Simulation summary

Calculations on the (11-20) surface of Ni2AuSn2 (P3m1) (4.3 Å film) with r2SCAN+rVV10 yield a surface energy of 1.2 J/m².